Computed values

At the GGA-PBEsol level, InYAuAg in F-43m (remark: without LO-TO splitting) shows a highest Γ-point phonon frequency of 159 cm⁻¹.